{"compound": "Ba2La2CdO6", "space_group": "I4/mmm", "method": "DFT-PBEsol", "density ρ [g/cm^3]": 6.279, "average nearest-neighbour interatomic distance [Å]": 2.255, "a-axis lattice constant [Å]": 4.058, "unit cell dimension c [Å]": 24.44, "average distance from the Cd site to its 4 nearest neighbors [Å]": 2.029}
{"compound": "Pb2CdH6", "space_group": "I4/mmm", "method": "DFT-PBEsol", "density ρ [g/cm^3]": 8.119, "average nearest-neighbour interatomic distance [Å]": 2.090, "a-axis lattice constant [Å]": 4.222}
{"compound": "LaLi", "space_group": "Pm-3m", "method": "DFT-PBEsol", "density ρ [g/cm^3]": 4.349, "average nearest-neighbour interatomic distance [Å]": 3.307, "a-axis lattice constant [Å]": 3.819, "average distance from the Li site to its 8 nearest neighbors [Å]": 3.307}
{"compound": "TaFe2B4", "space_group": "Immm", "method": "DFT-PBEsol", "density ρ [g/cm^3]": 9.512, "average nearest-neighbour interatomic distance [Å]": 1.932, "a-axis lattice constant [Å]": 2.986, "lattice constant b [Å]": 3.142, "unit cell dimension c [Å]": 12.50, "average distance from the Ta site to its 12 nearest neighbors [Å]": 2.395}